Relaxed structures from a DFT study of Co on Al's site at the threading screw (c-type) dislocation in AlN (P63mc)

They can include metastable forms and reference structures, such as a clean host or a free molecule. Learned potentials proposed many of the starting structures, and made any amorphous part.

The defect in the dipole's cell (Al335CoN336, net moment 4 μB), relaxed in r2SCAN:
672
Lattice="17.0646 -18.8737 2.4891 20.2065 18.8737 -2.4891 0 0 9.9566" pbc="T T T"
N 26.643 11.684 -1.417
N 17.379 11.67 -1.331
N 15.846 14.323 -1.319
N 20.459 11.692 -1.206
N 23.552 11.694 -1.235
N 18.91 14.404 -1.102
N 22.006 14.403 -1.05
Al 14.231 9.886 -1.022
Al 26.67 9.882 -0.872
Al 15.802 7.22 -0.823
Al 17.353 9.881 -0.765
Al 15.798 12.536 -0.825
N 20.449 17.109 -0.798
Al 25.117 7.191 -0.743
Al 20.454 9.887 -0.653
Al 23.561 9.888 -0.689
Al 25.118 12.579 -0.675
Al 17.35 4.503 -0.555
Al 18.902 7.189 -0.646
Al 22.009 7.189 -0.619
Al 18.899 12.583 -0.624
Al 22.007 12.584 -0.574
Al 20.456 4.496 -0.463
Al 23.574 4.493 -0.517
Al 17.338 15.271 -0.519
Al 20.451 15.277 -0.392
Al 18.907 1.809 -0.229
Al 22.021 1.806 -0.218
N 4.912 4.507 -0.109
N 31.185 1.859 -0.01
Al 23.53 -0.883 0.119
Al 1.797 0.885 0.087
Al 4.895 0.884 0.088
Al 35.952 0.882 0.133
N 7.979 4.615 0.095
Al 14.122 -0.921 0.2
Al 7.938 0.929 0.249
N 9.333 2.075 0.172
N 32.83 4.518 0.212
Al 26.572 -0.927 0.306
Al 32.758 0.923 0.258
N 9.598 7.207 0.402
Al 15.771 -3.577 0.495
Al 25.082 -3.595 0.532
Al 6.453 3.597 0.479
N 11.157 9.892 0.544
N 11.067 -4.498 0.601
N 11.159 4.503 0.588
N 29.789 -4.503 0.672
Al 29.694 -1.499 0.738
Al 11.063 1.501 0.672
N 29.709 4.503 0.685
Al 12.668 -3.526 0.825
Al 7.979 6.35 0.807
N 12.71 7.204 0.76
Al 26.602 -6.345 0.895
Al 31.31 3.528 0.899
Al 9.447 3.772 0.881
N 28.188 7.193 0.883
N 14.26 9.899 0.879
Al 28.075 -3.77 0.954
N 12.874 1.961 1.039
N 26.633 9.879 1.028
N 7.977 -4.484 1.056
N 31.505 -1.959 1.104
N 26.621 4.487 1.128
N 14.283 4.553 1.097
N 15.818 7.21 1.078
N 17.362 9.899 1.134
N 15.806 12.601 1.07
Al 11.132 -6.282 1.18
N 9.561 -1.735 1.222
Al 11.118 6.304 1.167
N 25.083 7.188 1.153
N 20.451 9.895 1.247
N 23.541 9.896 1.211
N 25.09 12.597 1.227
Al 9.572 -8.987 1.321
Al 29.741 -6.299 1.271
N 4.9 -4.475 1.346
N 28.198 1.738 1.288
N 17.348 4.473 1.345
Al 29.78 6.282 1.284
N 18.902 7.182 1.254
N 21.995 7.184 1.282
Al 12.674 8.997 1.318
N 18.905 12.608 1.275
N 21.997 12.603 1.325
N 20.445 4.473 1.438
N 23.544 4.476 1.386
N 17.348 15.313 1.372
Al 9.565 -3.616 1.512
N 6.427 -1.774 1.527
Al 28.221 8.983 1.468
Al 14.222 11.689 1.474
N 20.447 15.304 1.507
Al 8.016 -6.298 1.552
Al 31.332 -3.677 1.632
N 34.402 -1.745 1.629
N 15.772 1.748 1.581
N 25.068 1.776 1.574
Al 28.208 3.619 1.584
Al 12.705 3.681 1.559
Al 14.237 6.343 1.576
Al 26.662 6.298 1.641
Al 15.788 9.006 1.621
N 3.348 -1.769 1.667
N 18.883 1.768 1.672
N 21.988 1.77 1.683
Al 25.105 8.984 1.72
Al 17.339 11.689 1.747
Al 26.652 11.653 1.666
Al 15.763 14.39 1.734
Al 17.336 6.296 1.814
Al 18.894 8.988 1.8
Al 22.001 8.989 1.835
Al 23.554 11.684 1.842
Al 6.467 -3.608 1.916
Al 15.774 3.606 1.916
Al 20.446 6.292 1.914
Al 23.554 6.294 1.864
Al 20.445 11.687 1.87
N 17.306 -0.93 1.993
N 20.428 -0.924 1.985
N 23.533 -0.929 2.024
N 1.793 0.925 1.988
N 4.898 0.931 1.994
N 35.941 0.933 2.028
Al 25.108 3.61 1.968
Al 18.881 14.385 1.973
Al 21.998 14.379 2.026
Al 3.356 -3.6 2.075
N 14.097 -0.975 2.12
N 7.944 0.942 2.114
Al 18.886 3.6 2.077
Al 21.997 3.6 2.093
Al 7.881 -0.885 2.223
N 26.576 -0.938 2.17
Al 32.77 -0.944 2.246
Al 10.67 -0.716 2.203
Al 14.139 0.947 2.188
N 32.734 0.977 2.177
N 18.864 -14.377 2.33
N 18.875 -3.61 2.261
N 21.991 -3.61 2.281
Al 4.891 -0.91 2.335
Al 29.308 0.718 2.268
Al 17.319 0.91 2.338
Al 26.521 0.889 2.278
Al 20.434 17.07 2.272
N 15.741 -14.374 2.423
N 20.437 -6.291 2.433
N 15.754 -3.616 2.39
N 25.102 -3.619 2.437
Al 1.796 -0.908 2.374
Al 35.952 -0.907 2.372
Al 20.433 0.91 2.372
Al 23.529 0.911 2.365
N 10.973 1 2.433
N 6.472 3.621 2.385
N 17.314 -11.689 2.516
N 20.424 -11.682 2.48
N 18.873 -8.989 2.515
N 21.985 -8.974 2.548
N 17.316 -6.295 2.486
N 23.548 -6.3 2.539
N 29.605 -1 2.499
N 23.522 -11.645 2.605
N 15.766 -8.998 2.635
N 14.2 -11.672 2.695
N 25.101 -8.995 2.736
N 14.208 -6.336 2.692
N 12.638 -3.679 2.73
Al 15.744 -1.766 2.729
Al 18.873 -1.78 2.667
Al 21.981 -1.78 2.688
Al 3.348 1.781 2.673
N 9.552 3.698 2.741
N 8.025 6.328 2.707
N 26.649 -6.324 2.795
N 28.179 -3.696 2.813
Al 25.064 -1.784 2.819
Al 6.432 1.786 2.773
Al 34.381 1.767 2.779
N 31.282 3.683 2.804
Al 17.313 -15.295 2.873
Al 20.419 -15.295 2.853
N 12.641 -8.988 2.888
Al 20.433 -4.475 2.915
Al 14.206 -15.294 3.04
Al 18.875 -12.598 3.032
N 11.075 -11.674 2.997
Al 17.33 -4.477 2.967
Al 23.534 -4.482 3.005
Al 9.491 1.852 3.045
Al 4.906 4.484 2.966
Al 15.771 -12.596 3.136
Al 21.969 -12.586 3.079
Al 17.335 -9.898 3.141
Al 20.43 -9.887 3.094
Al 18.884 -7.178 3.053
Al 21.978 -7.175 3.098
N 11.083 -6.299 3.081
Al 28.123 -1.85 3.109
N 11.16 6.279 3.068
Al 23.514 -9.868 3.225
N 9.533 -8.986 3.219
Al 15.792 -7.201 3.194
N 29.78 -6.278 3.171
Al 14.244 -4.535 3.177
Al 7.976 4.524 3.226
N 29.734 6.303 3.185
N 12.712 8.974 3.219
Al 14.229 -9.887 3.329
Al 25.072 -7.198 3.282
Al 26.603 -4.52 3.297
Al 12.727 -1.956 3.316
Al 32.887 4.536 3.251
Al 12.669 -12.581 3.38
N 9.422 -3.722 3.381
Al 31.366 1.959 3.384
N 28.19 8.993 3.369
N 14.265 11.677 3.372
Al 26.634 -9.876 3.475
Al 12.679 -7.199 3.479
N 7.955 -6.328 3.453
N 31.297 -3.522 3.53
N 12.672 3.525 3.456
N 28.069 3.726 3.454
N 14.252 6.274 3.47
N 26.608 6.333 3.542
Al 9.566 7.194 3.472
N 15.81 8.978 3.519
Al 11.121 -9.893 3.625
Al 28.187 -7.187 3.586
N 25.08 8.997 3.62
Al 11.127 9.891 3.625
N 17.368 11.682 3.643
N 26.634 11.673 3.567
N 15.833 14.388 3.617
Al 11.101 -4.51 3.667
Al 11.075 4.498 3.685
N 17.35 6.269 3.713
N 18.907 8.976 3.699
N 21.997 8.985 3.737
N 23.548 11.7 3.743
Al 9.566 -7.206 3.838
Al 29.701 -4.493 3.768
N 6.426 -3.575 3.825
N 10.963 -1.373 3.799
N 15.789 3.563 3.806
Al 29.744 4.512 3.751
N 20.446 6.273 3.814
N 23.535 6.279 3.766
Al 12.664 7.191 3.849
N 20.456 11.692 3.772
N 29.605 1.372 3.865
N 25.073 3.578 3.878
N 18.909 14.399 3.876
N 22.008 14.405 3.928
N 3.337 -3.571 3.974
N 18.889 3.573 3.975
N 21.984 3.573 3.993
Al 28.215 7.205 3.953
Al 14.228 9.885 3.958
N 7.901 -0.867 4.07
N 14.13 0.867 4.103
N 26.545 0.87 4.126
Al 26.661 9.879 4.11
Al 15.79 12.575 4.13
Al 7.966 -4.593 4.172
Al 9.286 -2.053 4.205
N 4.876 -0.877 4.234
N 32.757 -0.864 4.161
N 17.313 0.877 4.231
Al 14.201 4.488 4.151
Al 26.61 4.594 4.244
Al 15.778 7.191 4.154
Al 25.09 7.22 4.237
Al 17.341 9.883 4.208
N 20.466 17.106 4.174
Al 31.093 -1.763 4.327
N 1.786 -0.879 4.273
N 35.941 -0.874 4.265
N 20.43 0.881 4.271
N 23.521 0.878 4.265
Al 12.467 1.768 4.261
Al 27.927 2.055 4.27
Al 18.887 7.188 4.33
Al 20.447 9.887 4.324
Al 23.551 9.898 4.29
Al 25.116 12.583 4.304
Al 4.898 -4.502 4.424
Al 17.317 4.494 4.42
Al 21.995 7.194 4.36
Al 18.897 12.58 4.353
Al 22.005 12.587 4.404
Al 20.436 4.497 4.514
Al 23.541 4.503 4.465
Al 17.345 15.266 4.458
N 15.81 -1.821 4.625
N 18.9 -1.808 4.566
N 22.017 -1.806 4.588
Al 34.343 -1.799 4.649
N 3.376 1.809 4.573
Al 15.713 1.803 4.6
Al 20.456 15.276 4.583
Al 6.429 -1.808 4.664
N 25.154 -1.808 4.721
N 6.514 1.808 4.675
Al 18.867 1.807 4.742
Al 25.069 1.809 4.71
N 34.442 1.826 4.674
N 17.309 -15.261 4.773
N 20.424 -15.263 4.754
N 20.455 -4.488 4.816
Al 3.341 -1.807 4.751
Al 21.981 1.808 4.767
N 14.187 -15.257 4.935
N 18.877 -12.579 4.932
N 18.899 -7.139 4.941
N 17.334 -4.501 4.866
N 23.575 -4.497 4.908
N 9.695 1.857 4.902
N 4.937 4.496 4.869
N 15.754 -12.582 5.036
N 21.988 -12.573 4.98
N 17.279 -9.922 5.047
N 20.488 -9.895 4.986
N 22.005 -7.182 5.001
N 28.337 -1.857 4.968
N 23.554 -9.872 5.124
N 15.789 -7.223 5.093
N 14.268 -4.61 5.073
N 12.914 -2.071 5.149
Al 17.354 -0.882 5.065
Al 20.452 -0.883 5.063
Al 23.568 -0.879 5.109
Al 1.816 0.885 5.065
Al 4.931 0.881 5.077
Al 35.989 0.885 5.099
N 8.057 4.515 5.117
N 32.908 4.619 5.147
Al 17.305 -17.092 5.176
N 14.201 -9.875 5.227
N 25.116 -7.2 5.18
N 26.691 -4.516 5.189
Al 14.31 -0.925 5.226
Al 26.763 -0.922 5.235
Al 8.126 0.923 5.178
N 31.552 2.079 5.217
N 12.648 -12.536 5.271
Al 18.896 -3.577 5.339
Al 32.946 0.929 5.286
Al 18.872 -14.398 5.407
N 26.674 -9.887 5.374
N 12.649 -7.202 5.381
Al 22.004 -3.573 5.359
N 9.611 7.194 5.37
Al 15.765 -14.401 5.502
N 11.087 -9.885 5.525
N 28.239 -7.201 5.484
Al 20.45 -6.266 5.522
Al 15.795 -3.592 5.456
Al 25.109 -3.578 5.527
Al 6.477 3.579 5.474
N 11.159 9.882 5.524
Al 17.328 -11.715 5.598
Al 20.427 -11.691 5.562
Co 18.877 -8.984 5.581
Al 21.991 -8.968 5.64
Al 17.342 -6.282 5.566
Al 23.546 -6.275 5.621
N 11.089 -4.498 5.566
N 11.18 4.5 5.579
Al 23.514 -11.668 5.691
Al 15.781 -8.994 5.721
N 9.537 -7.197 5.739
N 29.811 -4.502 5.663
Al 11.184 -1.496 5.65
Al 29.824 1.502 5.717
N 29.73 4.507 5.651
N 12.707 7.189 5.746
Al 14.233 -11.673 5.766
Al 25.088 -8.985 5.815
Al 14.268 -6.344 5.785
Al 9.579 3.528 5.803
Al 8.019 6.294 5.778
Al 26.645 -6.292 5.867
Al 12.8 -3.767 5.859
Al 28.21 -3.526 5.877
Al 31.443 3.773 5.934
N 28.186 7.21 5.854
N 14.263 9.88 5.856
Al 12.673 -8.992 5.966
N 9.374 -1.957 6.018
N 14.27 4.485 6.034
N 15.812 7.186 6.05
N 26.643 9.902 6.01
N 15.846 12.542 6.03
Al 11.122 -11.678 6.082
Al 11.129 -6.298 6.146
N 7.965 -4.548 6.076
N 28.014 1.963 6.082
N 26.609 4.556 6.149
N 25.079 7.212 6.138
N 17.37 9.874 6.107
N 12.686 1.738 6.199
Al 11.115 6.283 6.157
N 18.905 7.176 6.231
N 20.455 9.891 6.226
N 23.544 9.906 6.19
N 25.103 12.609 6.203
Al 9.572 -8.989 6.297
Al 29.74 -6.282 6.261
N 4.899 -4.468 6.324
N 31.321 -1.735 6.267
N 17.348 4.475 6.323
Al 29.777 6.304 6.251
N 21.997 7.184 6.261
Al 12.676 8.985 6.296
N 18.917 12.595 6.255
N 22.006 12.605 6.304
N 20.45 4.471 6.416
N 23.545 4.473 6.365
Al 28.227 8.998 6.447
Al 14.239 11.668 6.441
N 17.381 15.298 6.367
Al 9.543 -3.676 6.537
N 15.821 1.775 6.505
Al 12.683 3.619 6.489
Al 14.232 6.299 6.529
N 20.469 15.304 6.483
Al 8.01 -6.338 6.555
Al 31.311 -3.617 6.563
N 34.451 -1.773 6.553
N 6.476 -1.745 6.56
N 25.117 1.748 6.607
N 18.901 1.77 6.644
Al 28.186 3.68 6.611
Al 26.658 6.343 6.643
Al 15.789 8.986 6.594
Al 26.676 11.688 6.644
N 3.365 -1.765 6.652
N 22.007 1.767 6.668
Al 25.109 9.005 6.703
Al 17.362 11.653 6.725
Al 15.844 14.282 6.733
Al 17.338 6.294 6.792
Al 23.558 6.295 6.843
Al 18.902 8.978 6.778
Al 22.007 8.989 6.814
Al 20.458 11.682 6.85
Al 23.565 11.692 6.821
Al 6.473 -3.603 6.895
Al 15.781 3.61 6.893
Al 25.117 3.606 6.948
Al 20.45 6.289 6.893
N 17.351 -0.929 6.971
N 20.457 -0.924 6.964
N 23.578 -0.931 7.004
N 1.819 0.926 6.966
N 4.941 0.932 6.973
N 35.986 0.932 7.004
Al 18.913 14.373 6.954
Al 22.018 14.38 7.005
N 17.326 -17.062 7.075
Al 3.361 -3.597 7.056
N 14.305 -0.939 7.091
N 32.943 0.94 7.15
N 8.15 0.978 7.099
Al 18.893 3.601 7.052
Al 22.004 3.598 7.075
N 18.891 -3.61 7.24
N 26.785 -0.976 7.155
Al 8.109 -0.944 7.167
Al 30.21 -0.715 7.247
Al 11.578 0.719 7.181
Al 14.367 0.887 7.201
Al 26.749 0.946 7.223
N 18.879 -14.377 7.308
N 22.006 -3.612 7.26
Al 4.929 -0.908 7.317
Al 32.997 -0.887 7.257
Al 35.99 -0.909 7.345
Al 17.358 0.912 7.312
Al 23.568 0.909 7.349
Al 20.474 17.068 7.257
N 15.765 -14.367 7.401
N 20.44 -6.297 7.42
N 15.777 -3.619 7.362
N 25.124 -3.618 7.422
N 11.275 -0.997 7.412
Al 1.814 -0.908 7.352
Al 20.453 0.91 7.351
N 6.493 3.618 7.369
N 17.321 -11.69 7.495
N 20.437 -11.687 7.461
N 18.871 -9.001 7.55
N 21.992 -8.987 7.536
N 17.329 -6.299 7.466
N 23.556 -6.3 7.52
N 29.914 1.003 7.478
N 23.547 -11.678 7.587
N 15.77 -8.989 7.617
Al 18.901 -1.781 7.649
Al 3.375 1.782 7.648
N 14.223 -11.641 7.667
N 25.108 -9.002 7.712
N 14.225 -6.323 7.685
N 12.696 -3.694 7.719
Al 22.009 -1.781 7.663
Al 6.503 1.768 7.709
N 9.609 3.681 7.708
N 8.037 6.336 7.67
Al 20.434 -15.297 7.831
N 26.664 -6.338 7.757
N 28.237 -3.682 7.781
Al 15.817 -1.783 7.75
Al 25.138 -1.767 7.755
Al 34.455 1.786 7.8
N 31.34 3.7 7.793
Al 17.329 -15.294 7.852
N 12.644 -8.978 7.866
Al 17.344 -4.481 7.941
Al 20.444 -4.477 7.894
Al 4.917 4.478 7.947
Al 14.229 -15.278 8.003
Al 18.883 -12.598 8.012
N 11.088 -11.66 7.985
Al 18.886 -7.184 8.046
N 11.088 -6.274 8.047
Al 23.547 -4.478 7.987
Al 12.757 -1.849 8.023
Al 15.779 -12.59 8.111
Al 21.983 -12.598 8.059
Al 17.325 -9.904 8.132
Al 20.436 -9.898 8.086
Al 21.985 -7.181 8.078
Al 31.396 1.853 8.089
N 11.163 6.299 8.059
Al 23.529 -9.889 8.2
N 9.537 -8.966 8.198
Al 15.802 -7.197 8.182
N 29.785 -6.303 8.162
Al 14.273 -4.519 8.204
Al 26.632 -4.536 8.227
Al 8.004 4.537 8.155
N 29.739 6.283 8.151
N 12.714 8.984 8.196
Al 14.236 -9.869 8.309
Al 25.08 -7.203 8.252
Al 9.52 1.958 8.295
Al 32.916 4.524 8.278
N 28.195 8.981 8.347
N 14.269 11.672 8.342
Al 12.709 -12.525 8.366
N 7.996 -6.269 8.449
N 31.45 -3.725 8.432
N 9.575 -3.521 8.435
Al 28.153 -1.957 8.361
N 12.825 3.724 8.359
N 14.292 6.328 8.43
Al 26.637 -9.89 8.451
Al 12.682 -7.186 8.452
N 28.222 3.526 8.508
N 26.649 6.277 8.537
Al 9.567 7.197 8.456
N 15.822 8.994 8.495
Al 11.123 -9.876 8.606
Al 28.19 -7.197 8.569
Al 11.146 4.511 8.645
N 25.095 8.983 8.6
Al 11.124 9.884 8.602
Al 11.173 -4.493 8.664
Al 29.774 -4.511 8.728
Al 29.817 4.497 8.748
N 17.364 6.278 8.694
N 23.551 6.27 8.741
N 18.916 8.974 8.679
N 22.004 8.981 8.715
Al 9.584 -7.185 8.829
N 6.458 -3.56 8.786
N 29.914 -1.37 8.843
N 11.285 1.374 8.778
N 15.822 3.577 8.803
N 25.106 3.564 8.839
N 20.458 6.272 8.793
Al 12.681 7.205 8.816
Al 28.232 7.191 8.942
N 3.359 -3.57 8.955
N 14.347 0.869 9.048
N 18.911 3.573 8.952
N 22.008 3.572 8.973
Al 8.047 -4.484 9.13
N 8.117 -0.864 9.082
N 32.974 -0.868 9.105
N 26.761 0.866 9.138
Al 14.282 4.594 9.15
Al 31.592 -2.053 9.248
Al 9.781 -1.764 9.241
N 4.934 -0.875 9.21
N 35.999 -0.875 9.245
N 17.371 0.878 9.212
N 20.462 0.88 9.249
N 23.578 0.876 9.242
Al 12.962 2.055 9.184
Al 26.691 4.488 9.201
N 1.818 -0.878 9.251
Al 28.425 1.766 9.304
Al 4.93 -4.49 9.4
N 18.872 -1.807 9.549
N 3.348 1.811 9.547
Al 6.535 -1.8 9.58
N 21.987 -1.81 9.562
N 6.438 1.825 9.605
Al 15.819 1.809 9.641
Al 25.176 1.802 9.627
N 20.436 -15.262 9.731
Al 3.381 -1.804 9.722
N 15.733 -1.807 9.652
N 25.076 -1.824 9.651
Al 34.45 -1.807 9.689
N 34.366 1.81 9.701
N 17.322 -15.26 9.753
N 17.31 -4.495 9.844
N 20.433 -4.494 9.793
N 14.211 -15.252 9.908
N 18.877 -12.577 9.911
N 23.546 -4.507 9.886
N 12.551 -1.855 9.881
N 15.763 -12.57 10.012
N 21.99 -12.578 9.959
N 17.316 -9.89 10.031
N 20.436 -9.886 9.989
N 18.876 -7.186 9.951
N 21.989 -7.188 9.976
Al 20.432 -0.883 10.041
N 23.539 -9.883 10.096
N 15.764 -7.196 10.078
N 26.611 -4.616 10.123
N 14.19 -4.513 10.095
Al 17.317 -0.879 10.054
Al 17.331 -17.09 10.158
N 14.205 -9.871 10.208
N 25.089 -7.23 10.151
N 27.966 -2.076 10.194
N 12.664 -12.545 10.266
Al 18.878 -3.576 10.318
Al 21.983 -3.577 10.338
Al 18.88 -14.395 10.386
N 26.667 -9.889 10.353
N 12.635 -7.193 10.35
Al 15.779 -14.389 10.477
Al 20.429 -11.691 10.538
N 11.089 -9.884 10.504
N 28.224 -7.208 10.472
Al 17.329 -6.274 10.546
Al 20.432 -6.273 10.492
Al 17.331 -11.694 10.572
Al 18.879 -8.983 10.565
Al 21.977 -8.976 10.606
Al 23.53 -6.285 10.594
Al 23.517 -11.674 10.661
Al 15.784 -8.983 10.695
N 9.54 -7.19 10.726
Al 14.24 -11.669 10.755
Al 25.072 -9.002 10.792
Al 14.228 -6.292 10.757
Al 12.674 -8.983 10.944
Al 11.125 -11.681 11.055
N 17.298 -17.064 12.059
